Simulation summary

Within DFT-r2SCAN, cleavage through a sheet of P on Cu sites in the (111) plane of Cu (copper) (Fm-3m, #225) (4.52 P atoms/nm² (1 per 4 primitive surface cells), charge-neutral supercell, cleaved between atomic layers 2.06 Å apart) (remark: not checked against measurements) is found to have a W_sep(with P) − W_sep(pure) per P atom for rigid cleavage of -0.95 eV, a theoretical cohesive strength for rigid-block separation of 18.0 GPa and a relative shift of the maximum traction from the pure-crystal value of -18.9 %.
Within r2SCAN+rVV10 on r2SCAN geometries, cleavage through a sheet of P on Si sites in the (111) plane of Si (silicon) (Fd-3m, #227) (1.95 P atoms/nm² (1 per 4 primitive surface cells), charge-neutral supercell, cleaved between atomic layers 2.36 Å apart) (remark: not checked against measurements) is found to have a W_sep(with P) − W_sep(pure) per P atom for rigid cleavage of -1.51 eV, a maximum traction under rigid separation (estimated at the r2SCAN peak-traction opening) of 19.9 GPa and a relative change in cohesive strength vs. the pure crystal (estimated at the r2SCAN peak-stress separation) of -12.3 %.
Cleavage through a sheet of P on Co sites in the (0001) plane of Co (cobalt) (P63/mmc, #194) (4.78 P atoms/nm² (1 per 4 primitive surface cells), charge-neutral supercell, cleaved between atomic layers 1.98 Å apart) was studied in RPBE on rescaled PBEsol geometries (remark: not checked against measurements), where its W_sep(with P) − W_sep(pure) per P atom for rigid cleavage equals -1.04 eV, its critical cleavage stress σc for rigid separation, estimated at the PBEsol peak-stress opening equals 24.9 GPa and its relative change in cohesive strength vs. the pure crystal (estimated at the separation where the PBEsol traction peaks) equals -14.0 %.